DFT results

r2SCAN gives a complex of a hydrogen interstitial defect and an oxygen interstitial in monoclinic ZrO2 (P21/c) (charge -1) a Bader charge of Zr (one atom 2.5 Å from the defect's centre) of 2.65 e, a Bader charge of O (one atom 2.6 Å from the defect's centre) of -1.36 e, a Bader charge of O (mean over 2 atoms 2.8 Å from the defect's centre) of -1.29 e, a Bader charge of Zr (mean over 2 atoms 2.9 Å from the defect's centre) of 2.64 e, a Bader charge of O (one atom 2.9 Å from the defect's centre) of -1.36 e and a Bader charge of Zr (one atom 3.1 Å from the defect's centre) of 2.64 e. rev-vdW-DF2 gives the reaction Ir(cyclo[CCH2CH2CHCHCH2CH2CH])(Cp)* → Ir(Cp)* + cyclo[CCH2CH2CHCHCH2CH2CH]* on Ir(211) (remark: this method missed its lab check; the barrier may be far too high, as the path may not begin at the reactant's lowest pose) an activation barrier from the adsorbed reactant of 0.99 eV. LAK ΔSCF on r²SCAN geometries gives an O atom (neighbours Ga at 1.84 Å (which has 3 O), Ga at 1.87 Å (4 O), Zn at 1.97 Å (5 O); 2.88 Å from the defect) at an O vacancy holding two H (charge 0; as two H on metals; the missing O was bonded to 1 In, 1 Ga and 1 Zn; nearest metals Ga at 2.2 Å, Zn at 2.2 Å, In at 2.3 Å, Zn at 3.3 Å and Zn at 3.5 Å) in amorphous In-Ga-Zn-O (In:Ga:Zn = 1:3:6) (remark: not checked against measurements; a learned potential made the glass) a core-level O 1s binding-energy shift (relative to its element's mean in the defect-free film) of 0.29 eV. r2SCAN predicts that a complex of substitutional fluorine on the nitrogen site and a hydrogen interstitial defect in alpha-GaN (charge +1, atom: N with 4 Ga at 1.91 to 1.97 Å, 3.3 Å from the defect) has a Bader charge of N (ground state) of -1.60 e and a change in the Bader charge of N (from the perfect crystal) of 0.01 e. harmonic transition-state theory on rev-vdW-DF2 predicts that the surface reaction WOBr4_ads → WOBr3_ads + Br_ads on single-crystal W(110) (remark: this method missed its lab check on barriers; a bond is so stretched that an adsorbate may be little more than its pieces; no saddle, as the path falls straight to the products; a reactant or product has no intact minimum) has a log10 of the backward rate constant in s⁻¹ (300 °C, per site at unit coverages) of 2.4. DD-RSH-CAM gives a platinum interstitial defect in quartz (SiO2) (P3221) (remark: a lower state may be missing; spin-orbit coupling matters here, and is left out; less sure for a partly filled d or f shell; the host's gap may be too wide; this method missed its lab check) a transition level above valence band (-2/-4) of 10.57 eV and a transition level below conduction band (-2/-4) of 0.36 eV. r²SCAN+rVV10//rev-vdW-DF2 predicts that the surface reaction MoO(CH3)Cl2_ads → Mo(CH3)Cl2_ads + O_ads on single-crystal Mo(110) (remark: the same calculation in rev-vdW-DF2 missed its lab check; a bond is so stretched that an adsorbate may be little more than its pieces; an earlier saddle may be higher; further bonds break past the saddle) has an activation barrier from the adsorbed reactant of 0.03 eV. r²SCAN+rVV10 predicts that a 5-atom Mo cluster on monolayer 1T-PtSe2 (remark: this method missed its lab check; reactions weren't searched for, so a lower one may exist) has an energy of a form that breaks surface bonds, relative to the lowest intact form of -8.34 eV. ωB97M-V//r²SCAN+rVV10 with a CCSD(T) cluster correction predicts that the etch step (*Si)3SiF + HF(g) → (*Si)2SiF2 + *SiH (HF breaking the Si-Si back bond) on Si(111) covered by 1 ML H (one per top Si atom) (1.15 nm² cell) (remark: not checked against measurements) has an adsorption energy before reaction (negative if bound) of -0.26 eV and a reaction energy (from the separated reactants to the product) of -0.55 eV. ωB97M-V//r²SCAN+rVV10 predicts that the reaction Zn(CO)2* + 2 Cl* → Zn vacancy + ZnCl2(CO)2(g) at a top Zn atom (originally bonded to 4 Cl) on δ-ZnCl2(100) surface (1.82 nm² cell) (remark: not checked against measurements; a state may be metastable) has a desorption energy of the etch product of 1.96 eV. transition-state theory on optB88-vdW//r²SCAN+rVV10 predicts that the reaction Ru(tmm)(CO)3 → Ru(tmm)(CO)2* + CO (Ru(tmm)(CO)3 = tricarbonyl(trimethylenemethane)ruthenium) at a full inhibitor layer of butylphosphonic acid (bound by BuPO3H2 + OH* → PC4H10O3* + H2O; 5.4 per nm²), less one molecule per cell, on amorphous Al2O3 with 7.2 OH per nm² (1.11 nm² cell, gas at 10 Pa) (remark: not checked against measurements; a structure isn't fully relaxed; from a constrained structure, not a true saddle; one patch of a glass that a learned potential made; other bonds change too; the reference layer relaxed to a lower form; the slab has a lower form; with estimated vibrations) has a log10 of the rate constant of the reaction from the adsorbed state in s⁻¹ (250 °C) of -48.4. harmonic transition-state theory on RPBE//rev-vdW-DF2 predicts that Ir(CH2CHCH2)(CO)2* → Ir(CO)2* + CH2CHCH2* over the Si-terminated (011) facet of IrSi (b < a < c) has a log10 of the forward rate constant in s⁻¹ (200 °C) of 13.0, a log10 of the forward rate constant in s⁻¹ (300 °C) of 13.1, a log10 of the forward rate constant in s⁻¹ (400 °C) of 13.1 and a log10 of the backward rate constant in s⁻¹ (300 °C, per site at unit coverages) of 5.0. HSE06 on r²SCAN geometries predicts that a Ga atom (bonded to 4 O; 3.19 Å from the defect) at an O vacancy holding one H (charge -1; as H on metal; the missing O was bonded to 2 In and 1 Zn; nearest metals Zn at 1.8 Å, In at 2.3 Å, In at 2.3 Å, Ga at 3.2 Å and Ga at 3.7 Å) in amorphous InGaZnO4 of low density (4.75 g/cm³) (remark: such values missed their lab check; a learned potential made the glass; metals trap two of the electrons, and in HSE06 such forms are almost never as stable as charge +1) has a quadrupole coupling C_Q of ⁷¹Ga of -18.2 MHz. CCSD(T)//ωB97X-D3(BJ) predicts that gas-phase BO(OH) fragmenting into B(OH) and atomic oxygen (remark: not checked against measurements) has a bond dissociation energy at 0 K of 7.57 eV. HSE06 predicts that Se-substitutional Bi in freestanding ML 2H-WSe2 (remark: not checked against measurements) has a formation energy when neutral (from solid Bi and solid Se) of 2.67 eV. harmonic transition-state theory on RPBE//rev-vdW-DF2 gives CH3C(CH3)O(ads) → CH3CCH3(ads) + O(ads) on Al-terminated γ-TiAl(110) (remark: a lower minimum than the products' lies just after the saddle) a log10 of the backward rate constant in s⁻¹ (300 °C, per site at unit coverages) of 3.7. PBEsol predicts that La- and Ta-codoped o-Hf0.5Zr0.5O2 (Pca2₁), La at 3.12% and Ta at 3.12% of the cation sublattice (stress-free, one quasi-random Hf15Zr15LaTaO64 cell, lowest unconstrained path found for polarization reversal in 32 formula units) (remark: not checked against measurements) has a switching barrier of 47.1 meV per formula unit. ωB97M-V//r²SCAN+rVV10 gives SiCl4 adsorbed on bare hexagonal La2O3(0001) (coverage 0.83 per nm², intact) (remark: not checked against measurements; at best metastable, as a reacted form is lower in r2SCAN+rVV10) an adsorption energy (negative if bound) of -1.76 eV. ωB97X-D3(BJ) gives the product complex (PC) for Pt(CH2CHCH2)2 + CH3OH → Pt(CH2CHCH2)(CH3O) + CH3CHCH2 (protolysis, gas phase) (singlet) a Pt-C distance (bond that the reaction breaks) of 2.19 Å, a Pt-C Mayer bond order (bond that the reaction breaks) of 1.05, a H-O distance (bond that the reaction breaks) of 2.48 Å, a H-O Mayer bond order (bond that the reaction breaks) of 0.00, a Pt-O distance (bond that the reaction forms) of 2.00 Å and a Pt-O Mayer bond order (bond that the reaction forms) of 0.66. HSE06 gives O_S in the top S plane paired with the nearest-site O_S in the bottom plane of free-standing ML 2H-MoS2 (remark: such sites, shapes and spins missed their lab check) a net spin moment (charge 0) of 0.0 μB. PBEsol ΔSCF on r²SCAN+rVV10 geometries gives a Si atom (bonded to 3 C and Se; one of 2 alike) of gaseous bis(trimethylsilyl)selenium (Se(SiMe3)2) (isolated molecule) (remark: its lab check passed, but lacked some of these elements) a core-level Si 2p3/2 binding energy (from the vacuum level, calibrated to one measured line) of 106.04 eV and a core-level Si 2p3/2 binding-energy shift (relative to Si bonded to 4 H in gaseous SiH4) of -1.06 eV. r²SCAN on r²SCAN+rVV10 geometries predicts that a C atom (bonded to 3 H and Si; one of 2 alike) of intact adsorbed SiMe2(NMe2)2 on bare Ru(0001) (coverage 0.99 per nm²) has a Bader charge of C (ground state) of -0.80 e and a range of the initial-state C 1s shifts over the like atoms (highest less lowest) of 0.08 eV. r2SCAN gives a complex of a substitutional aluminum dopant and a substitutional boron dopant in cubic diamond (C) (charge 0, C3v symmetry, local vibrational mode: the only one, 2-fold degenerate) a harmonic wavenumber of 1376 cm-1, a harmonic wavenumber (from the fewer displacements used to compare functionals) of 1379 cm-1 and a harmonic wavenumber (¹⁰B in place of ¹¹B at the defect's B) of 1397 cm-1. transition-state theory on r²SCAN+rVV10 predicts that the reaction Si-N + NH3 → Si-NH2 + H-N of one molecule with one Si-N bond in Si4O5N2 in non-crystalline form (at one 1.81 Å bond picked for a low transition state, with the attacked Si bonded to 2 O and 2 N, and the leaving N to 3 Si at angles of 86° and 150° to the bond) (remark: not checked against measurements; a learned potential made the glass; other bonds change too; may be several orders of magnitude too high; includes the molecule's move from another atom, where it may react more easily; no tunnelling or back reaction) has a log10 of the rate constant in s⁻¹ (once the molecule is beside the bond, 25 °C) of -5.4.